First-principles data

r2SCAN+rVV10 run on tetragonal Ag₂CuTaSe₄ (No. 111) finished: density = 6.08 g/cc, formation energy with respect to competing phases = 8 meV/atom, cohesive energy E_c = 4.18 eV/atom
DFT (r2SCAN) run on hexagonal TmMn₆Ga₂Sn₄ (No. 191) finished: density = 7.90 g/cc, formation energy with respect to competing phases = 5 meV/atom, N(E_F) = 0.60 per eV per atom
DFT (r2SCAN) run on HgAu2Se2 (Cmce) finished: density = 9.10 g/cc, formation energy with respect to competing phases = -2 meV/atom, cohesive energy E_c = 2.63 eV/atom
DFT (PBE) run on cubic Nb₃Ni₉Al₄ (No. 221) finished: density = 7.28 g/cc, formation energy with respect to competing phases = 67 meV/atom, cohesive energy E_c = 5.24 eV/atom, N(E_F) = 0.74 per eV per atom
r2SCAN+rVV10 run on orthorhombic CsBa₂GdSe₄ (No. 63) finished: density = 5.09 g/cc, formation energy with respect to competing phases = 136 meV/atom, cohesive energy E_c = 4.61 eV/atom
DFT (r2SCAN) run on cubic ordered CaMg₀.₅Zn₁.₅ (No. 213) finished: density = 3.91 g/cc, cohesive energy E_c = 1.95 eV/atom, N(E_F) = 0.544 per eV per atom
DFT (r2SCAN) run on cubic VFeCo₂ (No. 225) finished: density = 7.98 g/cc, formation energy with respect to competing phases = 35 meV/atom, cohesive energy E_c = 4.85 eV/atom, N(E_F) = 0.49 per eV per atom
DFT (r2SCAN) run on tetragonal Mn₃PN₄ (No. 121) finished: density = 4.81 g/cc, cohesive energy E_c = 4.68 eV/atom, N(E_F) = 0.041 per eV per atom
r2SCAN+rVV10 run on orthorhombic Ba₃GaS₄Cl (No. 62) finished: density = 4.34 g/cc, formation energy with respect to competing phases = -32 meV/atom, cohesive energy E_c = 4.79 eV/atom
r2SCAN+rVV10 run on orthorhombic ordered Hf₀.₅Zr₀.₅I₃ (No. 25) finished: density = 5.64 g/cc, formation energy with respect to competing phases = -1 meV/atom, cohesive energy E_c = 3.73 eV/atom
DFT (r2SCAN) run on orthorhombic CoMnN₂ (No. 33) finished: density = 5.65 g/cc, formation energy with respect to competing phases = 108 meV/atom, cohesive energy E_c = 4.57 eV/atom, N(E_F) = 0.31 per eV per atom
DFT (r2SCAN) run on LaYCoMnO6 (P-1) finished: density = 6.39 g/cc, cohesive energy E_c = 6.12 eV/atom
r2SCAN+U run on tetragonal Rb₂VCl₄ (No. 139) finished: density = 2.98 g/cc, formation energy with respect to competing phases = 8 meV/atom
DFT (PBE) run on hexagonal UAs (uranium arsenide) (No. 194) finished: density = 10.36 g/cc, formation energy with respect to competing phases = 184 meV/atom, cohesive energy E_c = 5.17 eV/atom, N(E_F) = 2.27 per eV per atom [measured: UAs (Fm-3m): cohesive energy 1046 kJ/mol (heats of formation); UAs (face-centred cubic, Fm-3m): density 10.77 g/cm³]
DFT (r2SCAN) run on zavaritskite (bismuth oxyfluoride) finished: density = 9.31 g/cc, formation energy with respect to competing phases = -23 meV/atom, cohesive energy E_c = 3.94 eV/atom [measured: density 9.1 g/cm³ (E0_1 type)]
DFT (r2SCAN) run on monoclinic NaCoGeO₄ (No. 10) finished: density = 4.77 g/cc, formation energy with respect to competing phases = 16 meV/atom, cohesive energy E_c = 4.74 eV/atom